Nb2SeS3Br4 (space group Cm) by DFT-PBE (remark: doubtful: it includes the strain energy of another functional's geometry) -> ΔH_mix relative to NbSe2Br2 (C2/m) and NbS2Br2 (C2/m) 6.673 meV per atom